DFT results

Compound; Symmetry; Case; Functional; Result
AlGaCu₂S₂Se₂; #5; Ag_{Cu} (site 2 of 2), site fraction 1/10; HSE; "calculated widest gap near the Fermi level 2.143 eV; calculated gap between filled and empty levels 2.143 eV"
magnesium nickel arsenide (MgNi₄As₂); #136; Mg_{Ni}×, calculated in a cell of 28 atoms; HSE; density of states within about 0.4 eV of the Fermi level 0.395 states/eV per atom